When Nb4TaC3N2 [Amm2] is calculated with DFT-PBE, the mean distance from C to its 6 nearest neighbours is 2.253 Å. When Hf4ZrCN4 [Imm2] is calculated with DFT-r2SCAN, the mean distance from C to its 6 nearest neighbours is 2.269 Å. When Nb4TaC4N [Amm2] is calculated with DFT-PBE, the mean distance from C to its 6 nearest neighbours is 2.264 Å. When SnGeCSiO8 [Imm2] is calculated with DFT-PBEsol, the mean distance from C to its 6 nearest neighbours is 2.245 Å. We ran DFT-PBE on ZrHf5C6 [C2/m] and found that its mean distance from C to its 6 nearest neighbours is 2.329 Å.